Simulation summary

1. Mg2Pd2Sn2Sr [R-3m]: r²SCAN avg. Bader charge (Sr) 1.39 e, avg. Bader charge (Mg) 1.55 e, avg. Bader charge (Pd) -1.36 e, avg. Bader charge (Sn) -0.89 e
2. Cr3Cu3Li4O16Te2 [P1]: r2SCAN+U avg. Bader charge (Li) 0.90 e, avg. Bader charge (Cu) 1.24 e, avg. Bader charge (Cr) 1.93 e, avg. Bader charge (Te) 3.37 e, avg. Bader charge (O) -1.24 e
3. PSc6Sn2 [P-62m]: r²SCAN avg. Bader charge (Sc) 1.24 e, avg. Bader charge (Sn) -2.42 e, avg. Bader charge (P) -2.58 e
4. C13H19F2NO5 [P-1]: r2SCAN+rVV10 avg. Bader charge (C) 0.53 e, avg. Bader charge (H) 0.10 e, avg. Bader charge (O) -1.22 e, avg. Bader charge (N) -1.35 e, avg. Bader charge (F) -0.68 e
5. A15 AlV3: r²SCAN avg. Bader charge (V) 0.17 e, avg. Bader charge (Al) -0.50 e
6. BaIn2Ni2 [C2/m]: r²SCAN avg. Bader charge (Ba) 1.20 e, avg. Bader charge (Ni) -0.54 e, avg. Bader charge (In) -0.06 e
7. Ir3La2RuSb4 [P-4m2]: r²SCAN avg. Bader charge (La) 1.61 e, avg. Bader charge (Ru) -0.51 e, avg. Bader charge (Ir) -1.26 e, avg. Bader charge (Sb) 0.27 e
8. CrSe8Ta3 [P-6m2]: r2SCAN+rVV10 avg. Bader charge (Cr) 1.16 e, avg. Bader charge (Ta) 1.63 e, avg. Bader charge (Se) -0.76 e
9. Cd2Ge2AsP3 [C2]: r²SCAN avg. Bader charge (Cd) 0.62 e, avg. Bader charge (Ge) 0.72 e, avg. Bader charge (As) -0.56 e, avg. Bader charge (P) -0.71 e
10. AlCoO8W2 [P-1]: r2SCAN+U avg. Bader charge (Co) 1.46 e, avg. Bader charge (Al) 2.60 e, avg. Bader charge (W) 3.04 e, avg. Bader charge (O) -1.27 e
11. Cu5Ni2Zn2 [Cm]: r²SCAN avg. Bader charge (Ni) -0.15 e, avg. Bader charge (Cu) -0.04 e, avg. Bader charge (Zn) 0.26 e
12. CuTi(PO4)2 [P21/m]: r2SCAN+U avg. Bader charge (Cu) 1.36 e, avg. Bader charge (Ti) 2.45 e, avg. Bader charge (P) 3.88 e, avg. Bader charge (O) -1.45 e
13. Pt5Y3 [Cmcm]: r²SCAN avg. Bader charge (Y) 1.81 e, avg. Bader charge (Pt) -1.09 e
14. AsB3O6 [C2/c]: r²SCAN avg. Bader charge (B) 2.45 e, avg. Bader charge (As) 1.94 e, avg. Bader charge (O) -1.55 e
15. FeRu2Ta [Fm-3m]: r²SCAN avg. Bader charge (Ta) 1.35 e, avg. Bader charge (Fe) 0.53 e, avg. Bader charge (Ru) -0.94 e
16. Nb2Rh3Zn [P4/mmm]: r²SCAN avg. Bader charge (Nb) 1.13 e, avg. Bader charge (Rh) -0.88 e, avg. Bader charge (Zn) 0.39 e
17. Cu4Si3Y2Zn [P-4m2]: r²SCAN avg. Bader charge (Y) 1.73 e, avg. Bader charge (Cu) -0.53 e, avg. Bader charge (Zn) 0.00 e, avg. Bader charge (Si) -0.45 e
18. ordered Cd0.5Zn0.5GeP2 [I-4]: r²SCAN avg. Bader charge (Cd) 0.61 e, avg. Bader charge (Zn) 0.68 e, avg. Bader charge (Ge) 0.78 e, avg. Bader charge (P) -0.71 e
19. AuCl2F2Tl [C2/c]: r2SCAN+rVV10 avg. Bader charge (Tl) 0.87 e, avg. Bader charge (Au) 1.17 e, avg. Bader charge (Cl) -0.41 e, avg. Bader charge (F) -0.61 e
20. AlSbTi [I4/mmm]: r²SCAN avg. Bader charge (Ti) 0.87 e, avg. Bader charge (Al) 0.58 e, avg. Bader charge (Sb) -1.45 e
21. CaRb2S4Th [P2/m]: r2SCAN+rVV10 avg. Bader charge (Rb) 0.80 e, avg. Bader charge (Ca) 1.53 e, avg. Bader charge (Th) 2.37 e, avg. Bader charge (S) -1.37 e
22. InIr2Mg8 [C2/m]: r²SCAN avg. Bader charge (Mg) 1.42 e, avg. Bader charge (Ir) -4.38 e, avg. Bader charge (In) -2.58 e
23. AgCaCl5Co [C2/c]: r2SCAN+U+rVV10 avg. Bader charge (Ag) 0.65 e, avg. Bader charge (Ca) 1.61 e, avg. Bader charge (Co) 1.23 e, avg. Bader charge (Cl) -0.70 e
24. AuLaS2SeSr [Cmcm]: r2SCAN+rVV10 avg. Bader charge (Sr) 1.55 e, avg. Bader charge (La) 1.86 e, avg. Bader charge (Au) -0.19 e, avg. Bader charge (Se) -0.98 e, avg. Bader charge (S) -1.13 e
25. Al4CoZr [Pmma]: r²SCAN avg. Bader charge (Zr) 1.23 e, avg. Bader charge (Co) -4.58 e, avg. Bader charge (Al) 0.84 e
26. Au2Y3Zn4 [C2/m]: r²SCAN avg. Bader charge (Y) 1.72 e, avg. Bader charge (Au) -1.62 e, avg. Bader charge (Zn) -0.48 e
27. Ba2InZn7 [P-4m2]: r²SCAN avg. Bader charge (Ba) 1.22 e, avg. Bader charge (Zn) -0.32 e, avg. Bader charge (In) -0.21 e
28. Bi3P [R3m]: r2SCAN+rVV10 avg. Bader charge (Bi) 0.23 e, avg. Bader charge (P) -0.70 e
29. C20H14CuN10O14S4 [P-1]: r2SCAN+rVV10 avg. Bader charge (Cu) 1.26 e, avg. Bader charge (C) 0.25 e, avg. Bader charge (O) -0.58 e, avg. Bader charge (N) -0.09 e, avg. Bader charge (H) 0.12 e, avg. Bader charge (S) 0.28 e
30. Ca2GaIr2 [C2/c]: r²SCAN avg. Bader charge (Ca) 1.36 e, avg. Bader charge (Ir) -1.46 e, avg. Bader charge (Ga) 0.19 e
31. CaCu4Zn4 [I4/m]: r²SCAN avg. Bader charge (Ca) 1.44 e, avg. Bader charge (Cu) -0.26 e, avg. Bader charge (Zn) -0.10 e
32. Cu4HfZn4 [I4/mmm]: r²SCAN avg. Bader charge (Hf) 1.53 e, avg. Bader charge (Cu) -0.39 e, avg. Bader charge (Zn) 0.01 e